At the PBEsol+D3(BJ) level, the (100) BaSiTe3 surface (space group P-1) (22.6 Å slab) (remark: doubtful: it includes the strain energy of another functional's geometry) shows a surface energy σ of 0.32 J/m^2. At the DFT (PBEsol) level, the (100) lanthanum monogermanide surface (space group Cmcm) (11.3 Å slab) shows a DOS within ~0.2 eV of EF of 0.865 states/eV per atom.